Simulation summary

Within PBE0-D3(BJ)//ωB97X-D3(BJ), a gas-phase ligand-exchange intermediate (reactants TiCl4 + AlI3, products TiCl3I + AlClI2) (S = 0, new bonds formed and old bonds not yet broken) (remark: not checked against measurements) is found to have a H − H(separated reactants) at 298 K of -48.9 kJ/mol.

Within PW6B95-D3(BJ)//ωB97X-D3(BJ), the reactant complex of the gas-phase reaction Mo(MeCp)(CO)2(NO) + Si(OH)4 → Mo(OSi(OH)3)(CO)2(NO) + MeCpH (singlet; second reactant: a molecular model of a silanol, in a model with no Si-H; surface modeled: silica; MeCpH: 1-methylcyclopentadiene) (remark: not checked against measurements) is found to have a H − H(separated reactants) at 298 K of -26.8 kJ/mol.

the product complex of the gas-phase protolysis Ir(MeCp)(chd) + CH3OH → Ir(CH3O)(chd) + MeCpH (singlet; MeCpH: 1-methylcyclopentadiene, chd: 1,3-cyclohexadiene) was studied in ωB97M-V//ωB97X-D3(BJ) (remark: not checked against measurements), where its H − H(separated reactants) at 298 K equals 89.1 kJ/mol.

Within r2SCAN-D4//ωB97X-D3(BJ), the initial complex formed between Co(CH2CHCH2)(CO)2 and SiH2Cl2 in the gas phase before the oxidative-addition step that yields Co(CH2CHCH2)(SiH2Cl)Cl(CO)2 (singlet spin state) (remark: not checked against measurements) is found to have a H − H(separated reactants) at 298 K of -61.9 kJ/mol.

Within PW6B95-D3(BJ)//ωB97X-D3(BJ), the reactant complex of the gas-phase oxidative addition Rh(acac)(CO) + CH3CH2I → Rh(C2H5)(acac)I(CO) (singlet; acac: acetylacetonate) (remark: not checked against measurements) is found to have a H − H(separated reactants) at 298 K of -113.9 kJ/mol.

the product complex of the gas-phase ligand exchange Ru(CH3)Cp(CO)2 + AlH3 → RuHCp(CO)2 + AlH2(CH3) (singlet spin state) was studied in ωB97M-V//ωB97X-D3(BJ) (remark: not checked against measurements), where its H − H(separated reactants) at 298 K equals -131.8 kJ/mol.

Within ωB97M-V//ωB97X-D3(BJ) (ωB97X-V for some structures), the post-reaction complex of the ligand exchange WOF4 + Al(CH3)3 → WO(CH3)F3 + Al(CH3)2F in the gas phase (singlet spin state) (remark: not checked against measurements) is found to have a H − H(separated reactants) at 298 K of -189.9 kJ/mol.

Within r2SCAN-D4//ωB97X-D3(BJ), the reactant complex of the gas-phase reaction Ru(C2H5)Cp(CO) + SiF(OH)(OSiH3)2 → RuH(OSiF(OSiH3)2)(C2H5)Cp(CO) (singlet; second reactant: a molecular model of a silanol beside a fluoride; surface modeled: silica) (remark: not checked against measurements) is found to have a H − H(separated reactants) at 298 K of -43.2 kJ/mol.

Within r2SCAN-D4//ωB97X-D3(BJ), a gas-phase ligand-exchange intermediate (reactants AlF3 + AlCl3, products AlClF2 + AlCl2F) (S = 0, new bonds formed and old bonds not yet broken) (remark: not checked against measurements) is found to have a H − H(separated reactants) at 298 K of -175.2 kJ/mol.

an intermediate of the gas-phase ligand exchange Nb(N(CH3)2)5 + AlH3 → NbH(N(CH3)2)4 + AlH2(N(CH3)2) (S = 0, new bonds formed and old bonds not yet broken) was studied in PBE0-D3(BJ)//ωB97X-D3(BJ) (remark: not checked against measurements), where its H − H(separated reactants) at 298 K equals -158.2 kJ/mol.

Within r2SCAN-D4//ωB97X-D3(BJ), the reactant-side complex (gas-phase ligand exchange, Rh(CH2CHCH2)(CO)2 + Zn(C2H5)2 → Rh(C2H5)(CO)2 + Zn(CH2CHCH2)(C2H5)) (singlet spin state) (remark: not checked against measurements) is found to have a H − H(separated reactants) at 298 K of -35.9 kJ/mol.

Within r2SCAN-D4//ωB97X-D3(BJ), the reactant-side complex (gas-phase ligand exchange, MoO2Br2 + Al(C2H5)3 → MoO2(C2H5)Br + Al(C2H5)2Br) (singlet spin state) (remark: not checked against measurements) is found to have a H − H(separated reactants) at 298 K of -63.3 kJ/mol.

Within PBE0-D3(BJ)//ωB97X-D3(BJ), the pre-reaction complex of the gas-phase silylation ScBr3 + SiH2Cl2 → Sc(SiHCl2)Br2 + HBr (singlet spin state) (remark: not checked against measurements) is found to have a H − H(separated reactants) at 298 K of -69.1 kJ/mol.

the reactant-side complex (gas-phase ligand exchange, MoO2F2 + Al(CH3)3 → MoO2(CH3)F + Al(CH3)2F) (singlet spin state) was studied in PBE0-D3(BJ)//ωB97X-D3(BJ) (remark: not checked against measurements), where its H − H(separated reactants) at 298 K equals -54.6 kJ/mol.

the reactant complex of the gas-phase oxygen transfer RhCp + N2O → RhOCp + N2 (in the S = 1 spin state) was studied in r2SCAN-D4//ωB97X-D3(BJ) (remark: not checked against measurements), where its H − H(separated reactants) at 298 K equals -106.1 kJ/mol.

the reactant complex of the gas-phase protolysis TiF4 + HCOOH → Ti(HCOO)F3 + HF (singlet) was studied in ωB97M-V//ωB97X-D3(BJ) (remark: not checked against measurements), where its H − H(separated reactants) at 298 K equals -60.3 kJ/mol.

the pre-reaction complex of the gas-phase addition MoO2I2 + NH3 → Mo(NH2O)(OH)I2 (singlet spin state) was studied in PW6B95-D3(BJ)//ωB97X-D3(BJ) (remark: not checked against measurements), where its H − H(separated reactants) at 298 K equals -56.0 kJ/mol.

the reactant-side complex (gas-phase protolysis, ScCl3 + N2H4 → Sc(NH2NH)Cl2 + HCl) (singlet spin state) was studied in r2SCAN-D4//ωB97X-D3(BJ) (remark: not checked against measurements), where its H − H(separated reactants) at 298 K equals -160.7 kJ/mol.

the product complex of the gas-phase ligand exchange Ir(hfac)(CO)2 + AlH3 → IrH(CO)2 + AlH2(hfac) (singlet; hfac: hexafluoroacetylacetonate) was studied in ωB97M-V//ωB97X-D3(BJ) (remark: not checked against measurements), where its H − H(separated reactants) at 298 K equals -287.7 kJ/mol.

Within ωB97M-V//ωB97X-D3(BJ), the post-reaction complex of the ligand exchange GaF3 + SiH2Cl2 → GaHF2 + SiHCl2F in the gas phase (singlet spin state) (remark: not checked against measurements) is found to have a H − H(separated reactants) at 298 K of -132.7 kJ/mol.

Within PBE0-D3(BJ)//ωB97X-D3(BJ), an intermediate of the gas-phase ligand exchange ScCp3 + Al(CH3)3 → Sc(CH3)Cp2 + Al(CH3)2Cp (S = 0, new bonds formed and old bonds not yet broken) (remark: not checked against measurements) is found to have a H − H(separated reactants) at 298 K of -45.7 kJ/mol.

Within r2SCAN-D4//ωB97X-D3(BJ), the reactant complex of the gas-phase reaction Si(CH3)3(OCH3) + Si(OH)(OSiH3)3 → Si(CH3)3(OSi(OSiH3)3) + CH3OH (singlet; second reactant: a molecular model of a lone silanol; surface modeled: silica) (remark: not checked against measurements) is found to have a H − H(separated reactants) at 298 K of -43.6 kJ/mol.

Within ωB97M-V//ωB97X-D3(BJ), the reactant complex of the gas-phase reaction Ru(EtCp)(dmpd) + C6H5OH → Ru(OC6H5)(dmpd) + EtCpH (singlet; second reactant: a molecular model of a phenolic hydroxyl; surface modeled: an oxidised carbon mask, or a resist; EtCpH: 1-ethylcyclopentadiene, dmpd: 2,4-dimethylpentadienyl) (remark: not checked against measurements) is found to have a H − H(separated reactants) at 298 K of -40.2 kJ/mol.

the reactant complex of the gas-phase ligand exchange RhCl(PF3)2 + BH3 → RhH(PF3)2 + BH2Cl (singlet) was studied in PBE0-D3(BJ)//ωB97X-D3(BJ) (remark: not checked against measurements), where its H − H(separated reactants) at 298 K equals -108.7 kJ/mol.